Simulation summary

Compound & Symmetry & Case & Functional & Result & lab value \\
\hline
Pb2FeO3 & Immm & - & DFT-PBEsol & mean atomic volume 15.1 Å³/atom & - \\
ordered W$_{0.5}$Mo$_{0.5}$S$_{2}$ & - & atomically thin sheet & HSE06@PBE & E$_{vac}$ − E$_{VBM}$ 5.99 eV & - \\
VHfSSe3 & P3m1 & -2% uniaxial strain along [11-20] & PBE+D3(BJ) & mean atomic volume 20.7 Å³/atom & - \\
BaSrCrBiSe6 & F-43m & - & DFT-PBE & formation energy per atom -0.76 eV atom⁻¹ & - \\
KHgCl$_{3}$ & Pm$\bar{3}$m, no. 221 & - & DFT-PBE & bulk modulus B$_{0}$ 29 GPa & - \\
HfSSe & P2/m, no. 10 & -3% biaxial strain in the (100) plane & PBE+D3(BJ) & longest center-to-vertex distance in the Se coordination polyhedron 2.639 Å; out-of-plane strain ε$_{⊥}$ for the (100) orientation 1.026 % & - \\
CuGaSe$_{2}$ & P6$_{3}$/mmc, no. 194 & -1.5% biaxial strain in the (0001) plane & MACE-MPA-0 (machine-learned potential) & strain energy per atom 2.996 meV/atom; ⟨σ$_{∥}$⟩ (tension positive) -1.406 GPa & - \\
rutile-type TaO$_{2}$ & - & - & DFT-PBE & ρ$_{calc}$ 9.846 g cm⁻³; mean distance to the closest neighbouring atom 2.023 Å; a-axis lattice constant 4.994 Å; c-axis length 2.879 Å; average Ta-site bond length (6 nearest neighbors) 2.065 Å & density 10 g/cm³ (tetragonal, 298 K), a = 4.709, c = 3.065 Å (tetragonal) \\